Computed values

PBEsol predicts that trigonal Zn4SSeTe2(11-20) surface [P3m1, no. 156] (6.1-Å-thick slab) has a calculated band gap of 2.2 eV.
PBE0@PBE predicts that ilmenite sodium antimonate(10-11) surface (4.5-Å-thick slab) has a calculated band gap of 4.8 eV. In the lab, bulk NaSbO3 (ilmenite, R-3) shows a band gap of 3.6 eV.
PBE predicts that monoclinic Cd4SeTe3 [Cm, no. 8] has a calculated band gap of 0.4 eV.
PBEsol predicts that trigonal ScGe2GaTe5 [P3m1, no. 156] has a calculated band gap of 0.0 eV.
HSE03 gives rhombohedral Na4O12I3Br [R3, no. 146] a calculated band gap of 5.0 eV.
HSE06@PBE gives tetragonal zirconium silicate [I-4m2, no. 119] a calculated band gap of 5.3 eV. When ZrSiO4 (body-centred tetragonal, I41/amd) is measured, the band gap is 6.5 eV (approximate experimental value).
PBEsol predicts that tetragonal hafnium oxide [P4_2/nmc, no. 137] has a calculated band gap of 4.7 eV. Experimentally, HfO2 (phase not stated) has a band gap of 5.5 eV (bulk).
LAK predicts that the (110) surface of half-Heusler ScAuSn [F-43m] (6.9 Å film) has a calculated band gap of 0.0 eV.